Calculations on UIr2AlSi [P4/nmm] with r²SCAN yield a density of 13.06 g/cm³, a cohesive energy of 6.53 eV/atom and a states at Fermi level of 0.681 per eV per atom.
Calculations on orthorhombic CsTi$_{2}$BrCl$_{4}$ [Cmmm, No. 65] with r2SCAN+U+rVV10 yield a net moment of 0.00 μB per atom.
With PBE, we obtain for tetragonal UMn$_{4}$P$_{2}$ [P4$_{2}$/mnm, No. 136] a largest atomic moment of 1.38 μB, a magnetisation of 0.00 T, a size of the spin polarisation at Fermi level of 0.0 % and a lead of parallel spins over the best other order of -27 meV per magnetic atom.
With r²SCAN, we obtain for rhombohedral KNi$_{2}$Te$_{3}$ [R$\bar{3}$m, No. 166] an energy of formation of -0.45 eV per atom.
With r2SCAN+rVV10, we obtain for As2Te [P-3m1] an energy of formation of 0.05 eV per atom.
With HSE06, we obtain for rhombohedral Rb$_{3}$Ag$_{3}$Sb$_{2}$ [R$\bar{3}$m, No. 166] a calculated band gap of 1.74 eV.
With HSE06, we obtain for rhombohedral CdMnS$_{2}$ [R3m, No. 160] a volume of 23.9 Å³ per atom.
Calculations on cubic CsTlF$_{2}$ [Fd$\bar{3}$m, No. 227] with PBE0 yield a calculated band gap of 5.77 eV.
With r²SCAN, we obtain for HfIr2Pd [P4/mmm] a net moment of 0.00 μB per atom.
Calculations on tetragonal Nd$_{2}$CrO$_{4}$ [I4/mmm, No. 139] with r²SCAN (remark: 4f moments left out) yield a largest atomic moment of 2.85 μB, a magnetisation of 0.00 T and a lead of parallel spins over the best other order of -125 meV per magnetic atom.
With r²SCAN, we obtain for monoclinic B$_{2}$S$_{2}$O$_{9}$ [C2, No. 5] an energy of formation of -1.73 eV per atom.
Calculations on FeOs2Be3 [P63/mmc] with PBE yield a largest atomic moment of 0.28 μB, a magnetisation of 0.06 T, a size of the spin polarisation at Fermi level of 2 % and a lead of parallel spins over the best other order of 1 meV per magnetic atom.
With r2SCAN+rVV10, we obtain for tetragonal PdPtCuZn [I4/mmm, No. 139] an energy of formation of -0.42 eV per atom.
With r2SCAN+U, we obtain for tetragonal Li$_{2}$CuFeO$_{4}$ [I$\bar{4}$m2, No. 119] a largest atomic moment of 3.93 μB, a magnetisation of 0.00 T and a lead of parallel spins over the best other order of -153 meV per magnetic atom.
Calculations on orthorhombic Ba$_{8}$Co$_{8}$O$_{23}$ [Amm2, No. 38] with r²SCAN (remark: the magnetic order is undecided) yield a largest atomic moment of 2.74 μB, a magnetisation of 0.05 T, a size of the spin polarisation at Fermi level of 15 % and a lead of parallel spins over the best other order of -21 meV per magnetic atom.
With r2SCAN+U, we obtain for tetragonal Na$_{2}$Ac$_{2}$V$_{3}$O$_{10}$ [I4mm, No. 107] a volume of 12.2 Å³ per atom.